Calculated properties

| Crystal | Space group | System | Method | Remark | Formation energy [eV/atom] |
|---|---|---|---|---|---|
| Au6CuPdIn2 | P3m1 | superlattice with 2/2 periodicity | optB86b-vdW | doubtful: it includes the strain energy of another functional's geometry | 0.0 |
| phi-AgIn2 | I4/mcm | - | PBEsol | - | 0.0 |
| Fe2Co2Al3Si | P4mm | 2 + 2 superlattice | LDA | doubtful: it includes the strain energy of another functional's geometry | -0.6 |
| Zr2MoWSe8 | Pm | 2 + 2 superlattice | rVV10 | - | -0.8 |
| AgCdInS3 | Cm | - | PBEsol | - | -0.5 |
| BSe | - | atomically thin sheet | LDA | - | -0.1 |
| CsBaSb | P63/mmc | - | LDA | doubtful: it includes the strain energy of another functional's geometry | -0.8 |
| NbPt | Pmma | - | PBEsol | - | -0.7 |